Simulation summary

Compound & Symmetry & Case & Functional & Remark & Specific surface energy [J/m^2] \\
\hline
Au6Ag5In & Immm & (001) surface, 12.2 Å film & PET-MAD-S 1.6 (machine-learned potential) & - & 1.07 \\
BaPd2Ge & R-3m & (11-20) surface, 4.4 Å film & rMS-RPBEl & doubtful: it includes the strain energy of another functional's geometry & 0.72 \\